Simulation summary

SOGGA predicts that a (10-11) slab of Ce2SeF4 (R-3m) (3.5 Å film) has a magnetization M of 0.3 μB/atom.

v2-sregTM gives HfMn6Sn6 (P6/mmm) a magnetization M of 1.0 μB/atom.

r²SCAN gives Mo3MnAl2C2 (Cm) a magnetization M of 0.3 μB/atom.

r2SCAN+rVV10 gives a (110) slab of RuBa2NaO6 (Fm-3m) (11.6 Å film) a magnetization M of 0.1 μB/atom.

r²SCAN predicts that a (110) thin film of Zn4Cr (about 13 Å thick ({210} on the underlying cubic axes), with Ag for the outermost Zn) has a magnetization M of 0.8 μB/atom.

GGA-PBEsol predicts that a (110) slab of Ni3Pt2 (I4/mmm) (3.8 Å film) has a magnetization M of 0.6 μB/atom.

HLE17 gives a (100) slab of Ni2Pd5 (I4/mmm) (6.7 Å film) a magnetization M of 0.4 μB/atom.

r²SCAN predicts that Mn4Fe3CoAl4 (I4mm) (remark: doubtful: the cell isn't fully relaxed) has a magnetization M of 1.9 μB/atom.